Simulation summary

Task: estimate the transition-state theory with Eckart tunneling on PBE0-D3(BJ)//ωB97X-D3(BJ) result for the gas-phase formation of Ta(CH$_{3}$O)$_{2}$(OH)$_{3}$ and CH$_{3}$OH from Ta(CH$_{3}$O)$_{3}$(OH)$_{2}$ and H$_{2}$O by protonolysis (remark: the same calculation in ωB97M-V missed its lab check on rates; overstated, as the saddle lies below the reactants).
Answer: log10(k$_{∞}$/cm³ molecule⁻¹ s⁻¹) at 100 °C -13.3, log10(k$_{∞}$/cm³ molecule⁻¹ s⁻¹) at 200 °C -13.5, log10(k$_{∞}$/cm³ molecule⁻¹ s⁻¹) at 300 °C -13.6 and log10(k$_{∞}$/cm³ molecule⁻¹ s⁻¹) at 400 °C -13.6

Task: estimate the DFT (r2SCAN) result for a zinc substitutional on tin neighboring hydrogen at an interstitial site in rutile SnO$_{2}$ (charge -1, C1 symmetry, atom: the defect's H, with 1 O as neighbours).
Answer: H...O separation to the closest acceptor toward which the O-H bond is directed 1.94 Å, oxygen–oxygen distance from the donor to the closest acceptor that its O–H bond points towards 2.77 Å and O-H···O angle to the nearest acceptor that the O-H bond points toward 141 deg

Q: What does DFT (r2SCAN) give for an O atom (of a hydroxyl; neighbours Zn at 1.98 Å (which has 4 O), In at 2.09 Å (5 O), In at 2.52 Å (6 O); H at 0.977 Å; 0.98 Å from the defect) at interstitial H (charge -1; as a hydroxyl; nearest metals In at 2.4 Å, In at 2.5 Å, In at 2.6 Å, Zn at 2.6 Å and In at 2.9 Å) in amorphous oxide of In and Zn in the atomic ratio 2:1 (remark: not checked against measurements; a learned potential made the glass; the structure isn't a minimum in HSE06; it may ionize in a larger cell; metals trap two of the electrons, and in HSE06 such forms are almost never as stable as charge +1; includes a lasting rearrangement of the glass; without the cell's charged background, about 0.2 eV higher per unit of positive charge; with the core hole its sign may differ)?
A: The O 1s binding energy shift in the initial-state approximation, relative to the O mean in the pristine film is 0.53 eV and the change in the atom's initial-state O 1s binding energy on introducing the defect is 0.90 eV.

Task: estimate the HSE06 on r²SCAN geometries result for an O atom (bonded to 3 In and 1 Zn at 1.93 to 2.20 Å) in In-Ga-Zn oxide (amorphous, 3:1:1 metal atomic ratio) (quenched structure 6, no defects) (remark: such values missed their lab check; a learned potential made the glass).
Answer: ¹⁷O C_Q 2.53 MHz